DFT results

Formula, Symmetry, Method, Result
Ba₂Ag(BO₃)₂, No. 12, r²SCAN shifted to the HSE06 gap, n∞ 2.29; electronic part of the relative permittivity (εel) 5.26; long-wavelength refractive-index anisotropy 1.220; double refraction for 589 nm light 3.873; absorption threshold for vertical transitions at α = 1 μm⁻¹ 2.05 eV; calculated energy difference ΔE (absorption onset minus band gap) 0.08 eV
BaBiNbO₆, No. 163, r²SCAN shifted to the HSE06 gap, n∞ 2.06; electronic part of the relative permittivity (εel) 4.26; n at 589 nm 2.16; long-wavelength refractive-index anisotropy 0.183; double refraction for 589 nm light 0.233; Abbe number 14
Hf2RuPdSb2, I-42d, r²SCAN shifted to the HSE06 gap, n∞ 3.93; electronic part of the relative permittivity (εel) 15.4; n at 589 nm 5.09; long-wavelength refractive-index anisotropy 0.021; double refraction for 589 nm light 0.020; absorption threshold for vertical transitions at α = 1 μm⁻¹ 1.83 eV
CoPdCl4, C2/c, r²SCAN+U+rVV10 shifted to the HSE06 gap, n∞ 2.02; electronic part of the relative permittivity (εel) 4.08; n at 589 nm 2.09; long-wavelength refractive-index anisotropy 0.309; double refraction for 589 nm light 0.366; Abbe number 16
Sm₃ONSe₂, No. 12, r²SCAN shifted to the HSE06 gap, n∞ 2.45; electronic part of the relative permittivity (εel) 6.02; n at 589 nm 2.61; long-wavelength refractive-index anisotropy 0.057; double refraction for 589 nm light 0.082; Abbe number 12
LiGdSe2, R-3m, r²SCAN shifted to the HSE06 gap, n∞ 2.51; electronic part of the relative permittivity (εel) 6.28; n at 589 nm 2.71; long-wavelength refractive-index anisotropy 0.111; double refraction for 589 nm light 0.152; absorption threshold for vertical transitions at α = 1 μm⁻¹ 3.00 eV
CrVO₃, No. 1, r²SCAN+U shifted to the HSE06 gap, n∞ 2.34; electronic part of the relative permittivity (εel) 5.49; n at 589 nm 2.49; long-wavelength refractive-index anisotropy 0.053; double refraction for 589 nm light 0.102; absorption threshold for vertical transitions at α = 1 μm⁻¹ 2.59 eV
C₉H₃N₃, No. 15, r²SCAN+rVV10 shifted to the HSE06 gap, n∞ 1.85; electronic part of the relative permittivity (εel) 3.40; n at 589 nm 1.92; long-wavelength refractive-index anisotropy 0.555; double refraction for 589 nm light 0.637; Abbe number 14
K₂HgF₅, No. 15, r²SCAN shifted to the HSE06 gap, n∞ 1.61; electronic part of the relative permittivity (εel) 2.59; n at 589 nm 1.73; long-wavelength refractive-index anisotropy 0.201; double refraction for 589 nm light 0.563; absorption threshold for vertical transitions at α = 1 μm⁻¹ 1.63 eV
FrNiNbO₂F₄, No. 5, r²SCAN+U shifted to the HSE06 gap, n∞ 1.74; electronic part of the relative permittivity (εel) 3.03; n at 589 nm 1.77; long-wavelength refractive-index anisotropy 0.137; double refraction for 589 nm light 0.158; Abbe number 34
PbGa₂I₆, No. 146, r²SCAN+rVV10 shifted to the HSE06 gap, n∞ 2.29; electronic part of the relative permittivity (εel) 5.26; n at 589 nm 2.46; long-wavelength refractive-index anisotropy 0.018; double refraction for 589 nm light 0.023; Abbe number 9.4
Tl2OsCl2F4, C2/m, r²SCAN shifted to the HSE06 gap, n∞ 1.84; electronic part of the relative permittivity (εel) 3.40; n at 589 nm 1.81; long-wavelength refractive-index anisotropy 0.072; double refraction for 589 nm light 0.189; absorption threshold for vertical transitions at α = 1 μm⁻¹ 1.90 eV
Ca₃Al₂As₄, No. 15, r²SCAN shifted to the HSE06 gap, n∞ 2.89; electronic part of the relative permittivity (εel) 8.37; n at 589 nm 3.30; long-wavelength refractive-index anisotropy 0.148; double refraction for 589 nm light 0.246; absorption threshold for vertical transitions at α = 1 μm⁻¹ 2.40 eV
Rb₃V(PO₄)₂, No. 164, r²SCAN+U shifted to the HSE06 gap, n∞ 1.68; electronic part of the relative permittivity (εel) 2.82; n at 589 nm 1.70; long-wavelength refractive-index anisotropy 0.032; double refraction for 589 nm light 0.038; Abbe number 38
calcium magnesium oxide (CaMgO₂), No. 62, r²SCAN shifted to the HSE06 gap, n∞ 1.79; electronic part of the relative permittivity (εel) 3.20; n at 589 nm 1.82; long-wavelength refractive-index anisotropy 0.031; double refraction for 589 nm light 0.033; Abbe number 45
BaTa₂O₃(AsO₄)₂, No. 166, r²SCAN shifted to the HSE06 gap, n∞ 1.84; electronic part of the relative permittivity (εel) 3.39; n at 589 nm 1.88; long-wavelength refractive-index anisotropy 0.012; double refraction for 589 nm light 0.020; Abbe number 32
RaSrMn₂O₆, No. 194, r²SCAN+U shifted to the HSE06 gap, n∞ 2.31; electronic part of the relative permittivity (εel) 5.34; n at 589 nm 2.43; long-wavelength refractive-index anisotropy 0.111; double refraction for 589 nm light 0.137; Abbe number 14
MgNiW₂O₈, No. 1, r²SCAN+U shifted to the HSE06 gap, n∞ 2.12; electronic part of the relative permittivity (εel) 4.50; n at 589 nm 2.18; long-wavelength refractive-index anisotropy 0.136; double refraction for 589 nm light 0.152; Abbe number 27
thallium copper carbonate (Tl₂Cu(CO₃)₂), No. 14, r²SCAN shifted to the HSE06 gap, n∞ 1.92; electronic part of the relative permittivity (εel) 3.69; n at 589 nm 1.98; long-wavelength refractive-index anisotropy 0.049; double refraction for 589 nm light 0.058; Abbe number 19
K2LiTaO4, I-4, r²SCAN shifted to the HSE06 gap, n∞ 1.70; electronic part of the relative permittivity (εel) 2.87; n at 589 nm 1.72; long-wavelength refractive-index anisotropy 0.019; double refraction for 589 nm light 0.019; Abbe number 47
Tl₂USnS₄, No. 10, r²SCAN+rVV10 shifted to the HSE06 gap, n∞ 2.93; electronic part of the relative permittivity (εel) 8.57; n at 589 nm 3.41; long-wavelength refractive-index anisotropy 0.127; double refraction for 589 nm light 0.555; absorption threshold for vertical transitions at α = 1 μm⁻¹ 1.91 eV
Fe3(BO3)F3, P63/m, r²SCAN+U shifted to the HSE06 gap, n∞ 1.68; electronic part of the relative permittivity (εel) 2.81; n at 589 nm 1.70; long-wavelength refractive-index anisotropy 0.040; double refraction for 589 nm light 0.043; Abbe number 45
MgZnNI, No. 62, r²SCAN shifted to the HSE06 gap, n∞ 2.19; electronic part of the relative permittivity (εel) 4.79; n at 589 nm 2.27; long-wavelength refractive-index anisotropy 0.169; double refraction for 589 nm light 0.189; Abbe number 19
FeNpTiO₆, No. 102, r²SCAN+U shifted to the HSE06 gap, n∞ 2.56; electronic part of the relative permittivity (εel) 6.56; n at 589 nm 2.61; long-wavelength refractive-index anisotropy 0.427; double refraction for 589 nm light 0.335; absorption threshold for vertical transitions at α = 1 μm⁻¹ 1.80 eV
SrGeOS₂, No. 19, r²SCAN shifted to the HSE06 gap, n∞ 2.00; electronic part of the relative permittivity (εel) 4.00; n at 589 nm 2.06; long-wavelength refractive-index anisotropy 0.121; double refraction for 589 nm light 0.136; Abbe number 24
CsNaLiAs, No. 11, r²SCAN+rVV10 shifted to the HSE06 gap, n∞ 2.49; electronic part of the relative permittivity (εel) 6.22; n at 589 nm 2.99; long-wavelength refractive-index anisotropy 0.160; double refraction for 589 nm light 0.504; absorption threshold for vertical transitions at α = 1 μm⁻¹ 1.49 eV
La₂AgScTe₅, No. 36, r²SCAN+rVV10 shifted to the HSE06 gap, n∞ 3.40; electronic part of the relative permittivity (εel) 11.6; n at 589 nm 4.06; long-wavelength refractive-index anisotropy 0.044; double refraction for 589 nm light 0.473; absorption threshold for vertical transitions at α = 1 μm⁻¹ 1.13 eV
Yb₂TeO₆, No. 150, r²SCAN shifted to the HSE06 gap, n∞ 1.80; electronic part of the relative permittivity (εel) 3.25; n at 589 nm 1.82; long-wavelength refractive-index anisotropy 0.023; double refraction for 589 nm light 0.024; Abbe number 55
Ba₃TeS₂, No. 71, r²SCAN+rVV10 shifted to the HSE06 gap, n∞ 2.20; electronic part of the relative permittivity (εel) 4.84; n at 589 nm 2.35; long-wavelength refractive-index anisotropy 0.009; double refraction for 589 nm light 0.019; absorption threshold for vertical transitions at α = 1 μm⁻¹ 2.72 eV
Ag₂PuBr₆, No. 14, r²SCAN+rVV10 shifted to the HSE06 gap, n∞ 2.45; electronic part of the relative permittivity (εel) 6.01; n at 589 nm 2.02; long-wavelength refractive-index anisotropy 0.479; double refraction for 589 nm light 0.241; absorption threshold for vertical transitions at α = 1 μm⁻¹ 1.06 eV
RbCuH₂, No. 70, r²SCAN shifted to the HSE06 gap, n∞ 1.96; electronic part of the relative permittivity (εel) 3.84; n at 589 nm 2.11; long-wavelength refractive-index anisotropy 0.292; double refraction for 589 nm light 0.476; absorption threshold for vertical transitions at α = 1 μm⁻¹ 2.53 eV
Tm₅As₂O₁₀Cl, No. 12, r²SCAN shifted to the HSE06 gap, n∞ 2.00; electronic part of the relative permittivity (εel) 4.00; n at 589 nm 2.04; long-wavelength refractive-index anisotropy 0.083; double refraction for 589 nm light 0.090; Abbe number 32